Crystal	Symmetry	Case	Theory	Remark	Result
tantalum nitride (TaN)	P6̄m2	interstitial I diffusion, I replacing N at rest, the N atom expelled, D along [001] (slowest direction)	PBEsol + harmonic transition-state theory on rescaled r2SCAN geometries and vibrations	not checked against measurements; the small cell strains the interstitial, raising its energy; the small cell strains the saddle, raising its energy; one saddle of the network is mostly a move of host atoms, with an assumed prefactor; a lower path may have been missed; most of the impurity would be trapped at vacancies, so a measured diffusivity would be lower	log10 of the diffusivity in m²/s (100 °C) -101.3; log10 of the diffusivity in m²/s (400 °C) -59.3; log10 of the diffusivity in m²/s (800 °C) -39.8; activation energy of diffusion (Arrhenius slope at 400 °C) 6.98 eV; log10 of the diffusion prefactor D0 in m²/s (400 °C) -7.1
reaction Pt(CH3)2(Cp)* → Pt(CH3)2* + (Cp)* on Pt(111)	-	-	harmonic transition-state theory on rev-vdW-DF2	this method missed its lab check on barriers; an adsorbate's ring lies on the surface, and has nearly left its metal	log10 of the forward rate constant in s⁻¹ (200 °C) 9.6; log10 of the forward rate constant in s⁻¹ (300 °C) 10.4; log10 of the forward rate constant in s⁻¹ (400 °C) 10.9
amorphous indium-gallium oxide (1:2 In:Ga)	-	Ga atom (neighbours O at 1.92, 1.94, 2.00 and 2.01 Å; H at 1.56 Å; nearest metal Ga at 2.89 Å; 1.56 Å from the defect) at interstitial H (charge -1; as H on metal; nearest metals Ga at 1.6 Å, In at 2.5 Å, Ga at 2.7 Å, Ga at 2.8 Å and In at 3.5 Å)	HSE06 ΔSCF on r2SCAN geometries	not checked against measurements; a learned potential made the glass; usually not the lowest form at this charge; includes a lasting rearrangement of the glass; without the cell's charged background, about 0.2 eV higher per unit of positive charge	core-level Ga 2p binding-energy shift (relative to its element's mean in the defect-free film) -0.50 eV
SiCl₃OCH(CH₃)₂(ads) → CH₃CH(CH₃)O(ads) + SiCl₃(ads) on mixed-terminated (Si/Ti) Ti₅Si₃(0001)	-	-	harmonic transition-state theory on r2SCAN+rVV10//rev-vdW-DF2	the same calculation in rev-vdW-DF2 missed its lab check on barriers; run without spin, with rev-vdW-DF2's change with spin added; the program warned about an electronic state; only an estimate, as no saddle converged	log10 of the forward rate constant in s⁻¹ (200 °C) 1.8; log10 of the forward rate constant in s⁻¹ (300 °C) 3.8; log10 of the forward rate constant in s⁻¹ (400 °C) 5.2; log10 of the backward rate constant in s⁻¹ (300 °C, per site at unit coverages) -14.8; log10 of the reaction probability per collision from the gas (300 °C) 0.0
otherwise uncovered (110) surface of AlAs	-	reaction C2H5* + H* → C2H6(g) (recombinative desorption) at two top atoms that face each other across a trough (Al-C2H5 and As-H), 1.36 nm² slab cell	transition-state theory on HSE06-D3(BJ)//r2SCAN+rVV10	r2SCAN+rVV10 missed its lab check on barriers	log10 of the rate constant of crossing the barrier in s⁻¹ (400 °C) 5.5; log10 of the rate constant of crossing the barrier in s⁻¹ (550 °C) 6.8; log10 of the rate constant of crossing the barrier in s⁻¹ (700 °C) 7.7
the reaction AlH3(N(CH3)3)* → AlH2(N(CH3)3)* + H* on Ir(111) precovered with 6.8 Cl per nm²	-	1.03 nm² cell	harmonic transition-state theory on optB88-vdW//rev-vdW-DF2	the same calculation in rev-vdW-DF2 missed its lab check on clean surfaces' barriers; the saddle has no imaginary mode on a rigid slab; may be too fast, as any rise to the separated fragments isn't counted	log10 of the reaction probability per collision from the gas (300 °C, if the layer doesn't block it) 0.0
amorphous In-Zn oxide (In:Zn = 1:2)	-	O atom (of a hydroxyl; neighbours Zn at 2.04 Å (which has 4 O), In at 2.17 Å (6 O), In at 2.24 Å (5 O); H at 0.979 Å; 0.98 Å from the defect) at interstitial H (charge +1; as a hydroxyl; nearest metals Zn at 2.5 Å, In at 2.5 Å, In at 2.7 Å, In at 2.7 Å and In at 2.8 Å), 1 eV broadening, energy scale calibrated to ZnO's measured peak	r2SCAN with half a core hole	such values missed their lab check; a learned potential made the glass	onset of the O K-edge absorption (where the cross-section reaches 0.25 Mb) 533.95 eV; centroid of the O K-edge absorption (over 528 to 548 eV) 540.22 eV; peak energy of the O K-edge absorption (1st of 3 peaks) 536.1 eV; peak energy of the O K-edge absorption (2nd of 3 peaks) 540.3 eV; peak energy of the O K-edge absorption (3rd of 3 peaks) 546.7 eV
am-Ga₂O₃	-	Ga atom (bonded to 5 O at 1.87 to 2.05 Å) (the lower in coupling of 2 such), quenched, defect-free, sample ID 8	HSE06 on r2SCAN geometries	such values missed their lab check; a learned potential made the glass	quadrupole coupling C_Q of ⁷¹Ga 9.6 MHz
polar orthorhombic (Pca21) Hf₀.₅Zr₀.₅O₂ with Al on 6.25% of the cation sites and Cl on 3.12% of the anion sites	-	fully relaxed at zero stress, one Hf₁₅Zr₁₅Al₂O₆₂Cl₂ special quasirandom structure, uniform switching path that exchanges the polar and spacer layers	r2SCAN+rVV10	-	mean travel of the anions relative to the cations 0.397 Å; effective charge of an anion over its travel -1.91 e
adsorbate-free Ta(110)	-	W atom (in Cl4W; bonded to 4 Cl, and to 4 Ta of the surface) of the adsorbed product of the step WCl5 → WCl4* + Cl*, surface concentration Γ = 0.81 nm⁻²	r2SCAN ΔSCF on r2SCAN+rVV10 geometries	its lab check passed, but had no case like this; its calibration, in a metal, may not carry over; the product may have lower forms; less sure for a transition metal in a compound	core-level W 4f7/2 binding energy (from the Fermi level, calibrated to one measured line) 31.08 eV
amorphous SiO₂ (4.1 F nm⁻²)	-	ligand transfer F* + HCOOH → HCOO* + HF, which hands HCOO to a top Si atom (originally bonded to 3 O and 1 F), lateral cell area of 1.45 nm²	r2SCAN+rVV10	one patch of a glass that a learned potential made; the surface is metastable, as it has a lower form	length of the new O-Si bond in the product 1.66 Å
4H-silicon carbide	-	S-for-Si substitution (S(Si)), 4H polytype, charge state +2, C_3v symmetry	HSE06 at r2SCAN's lattice	-	mean distance from S to 4 C neighbours (for the defect's S) 1.793 Å
ordered In₀.₅Al₀.₅P	P4̄m2	Pd-for-In substitution (Pd(In))	DD-RSH-CAM	-	emission width at 300 K (electron capture at charge 0) 0.25 eV
AlN(10-10), with one F on each top Al and one H on each top N	-	O atom (bonded to Mo; one of 2 alike) of intact adsorbed MoO2Cl2, surface concentration Γ = 1.08 nm⁻²	HSE06 ΔSCF on r2SCAN+rVV10 geometries	not checked against measurements	core-level O 1s binding-energy shift (relative to O bonded to Mo in gaseous MoO2Cl2) -1.29 eV
otherwise H-covered Ge(001)-2×1	-	band of the antisymmetric stretch of H bonded to B and Ge (mixed with the symmetric stretch of H bonded to B and Ge; one mode per cell) at the reacting site after the step B2H6(g) → BH3* + BH3(g) (at the two atoms of one dimer (bare Ge and bare Ge)), 2.6 nm² cell	PBEsol	the product may have lower forms	harmonic wavenumber 1579 cm-1
*Si₃H₈ decomposition to *SiH₃SiH₂ + *SiH₃ over the Si-terminated (101̄2) facet of NbSi₂ already covered by 9.1 Cl adatoms per nm²	-	simulation cell of 1.53 nm² in the surface plane	optB88-vdW//rev-vdW-DF2	the same calculation in rev-vdW-DF2 missed its lab check on clean surfaces' barriers; the layer has a lower arrangement that the search missed; the surface itself rearranges; the layer rearranges into a higher form than its reference, and a lower one may exist; the search may have missed a lower arrangement of the layer; may include a further rebuilding of the surface; getting through the layer probably has a higher barrier; only an estimate, as no saddle converged; it binds differently on the clean surface; the clean surface's value is doubtful	energy of the transition state less that on the clean surface, both relative to the gas 2.37 eV
fluorine-terminated m-HfO₂(1̄11) with a F surface density of 18.3 nm⁻²	-	reaction Hf* + 4 F* + SiCl4(g) → Hf vacancy + HfF3Cl(g) + SiFCl3(g) at a top Hf atom (originally bonded to 6 F; already out on the surface, 6.3 Å from its lattice site), for a reconstructed variant of the surface, lateral cell area 1.31 nm²	HSE06-D3(BJ)//r2SCAN+rVV10	r2SCAN+rVV10 missed its lab check on which materials etch; the surface has many rebuilt forms, and lower ones may exist; the surface is metastable, as it has a lower form	overall reaction energy per atom removed 2.15 eV
(001) face of silicon (2×1 structure, rest of the surface covered with H)	-	band of the twist of SiH2 bonded to Cl and Sn (one mode per cell) at the reacting site after the step SiH2Cl2(g) → SiH2Cl* + Cl* (at the two atoms of one dimer (bare Si and bare Sn)), lateral cell size 2.4 nm²	rev-vdW-DF2	not checked against measurements; the product may have lower forms	infrared intensity (per cell, field normal to the surface) 0.4 km/mol
hafnium carbide (HfC)	Fm3̄m	Ga diffusion via vacancies, Hf-substitutional, in a pair with V_Hf, rich limits at Δμ_i = 0 or zero vacancy formation energy, whichever is reached first, without other compounds	r²SCAN	this method missed its lab check; a lower resting form isn't counted; a lower path may be missing; diffusion in real samples may be far faster	activation energy of diffusion with equilibrium vacancies (Hf-rich) 11.27 eV; activation energy of diffusion with equilibrium vacancies (C-rich) 9.83 eV
bixbyite indium(III) oxide	Ia3̄	Cd-for-In substitution (Cd(In)), at the In site with 6 O neighbors (average distance 2.19 Å), spin moment 1 μB in the 0 charge state and 0 μB in the -1 charge state	DD-r2SCAN	-	transition level above valence band (0/-1) 1.25 eV; transition level below conduction band (0/-1) 2.27 eV
β-Ga2O3 (C2/m) with Ce on 1.67% of the Ga sites (6.3×10²⁰ cm⁻³)	-	periodic array of neutral dopants, site beside 6 O, at the undoped r2SCAN lattice, no spin-orbit coupling	LAK on r2SCAN geometries	the same calculation in HSE06 missed its lab check; dopant states pin the Fermi level, so the carrier count is an estimate	rise of the absorption edge (undoped host with as many electrons in rigid bands) 0.357 eV; optical effective mass (undoped host with as many electrons in rigid bands) 0.319 m_e; unscreened plasma energy (undoped host with as many electrons in rigid bands) 0.811 eV
zircon-type ZrSiO₄	-	missing O atom (V(O)), charge +1, spin 1/2, about Cs symmetry, nucleus: O with 1 Si at 1.63 Å and 2 Zr at 2.16 to 2.23 Å, 3.51 Å from the atom with the most spin, mean of 2 alike	HSE06	this charge is never the stable one	net p spin on the atom (in its PAW sphere) 0.010 electrons
Sn on Si's site near the interface of SiO2 on Si3N4	-	1.2 Å into the amorphous SiO2 from interface 2, at a site bonded to 1 N + 3 O	HSE06	one site in one model; this method missed its lab check	transition level above valence band of amorphous SiO2 (-1/-2) 5.17 eV; transition level below conduction band of amorphous SiO2 (-1/-2) 2.30 eV
amorphous indium-zinc oxide (5:1 In:Zn)	-	Zn atom (neighbours O at 1.96 and 1.97 Å; H at 1.64 Å; nearest metal Zn at 2.73 Å; 1.47 Å from the defect) at an O vacancy with one H 2.3 Å away (charge -1; as H on metal; the missing O was bonded to 1 In and 2 Zn; the metals nearest to the vacant site are Zn at 1.5 Å, Zn at 1.6 Å, In at 1.8 Å, In at 3.0 Å and In at 3.7 Å)	r²SCAN	not checked against measurements; a learned potential made the glass; it may ionize in a larger cell; metals trap two of the electrons, and in HSE06 such forms are almost never as stable as charge +1; without the cell's charged background, about 0.2 eV higher per unit of positive charge; with the core hole its sign may differ	initial-state Zn 1s binding-energy shift (relative to its element's mean in the defect-free film) 0.96 eV; initial-state Zn 1s binding-energy shift (relative to the same atom without the defect) 0.93 eV